First-principles data

tetragonal La$_{2}$C [P4/mmm, #123]
functional: GGA-PBEsol
(ρλ)_avg over directions: 13.66 10⁻¹⁶ Ω m²
ρλ figure of merit for basal-plane transport: 13.60 10⁻¹⁶ Ω m²
out-of-plane (c-axis) ρλ product: 13.80 10⁻¹⁶ Ω m²
Poisson's ratio ν$_{H}$ in the Hill approximation: 0.281
polycrystalline longitudinal elastic wave velocity v$_{l}$: 4.101 km/s
shear sound speed (polycrystalline): 2.262 km/s